DFT results

I-AuBr [I41/amd], +1.5% biaxial strain in the (001) plane by MACE-MPA-0+D3(BJ) (machine-learned potential) -> strain energy 0.861 meV atom⁻¹, mean in-plane stress σ∥ (positive = tensile) 0.317 GPa
Sn3Al [P4/mmm], on the lattice of In3Al by GGA-PBEsol (remark: doubtful) -> mean carrier speed at the Fermi energy 10.15 10⁵ m/s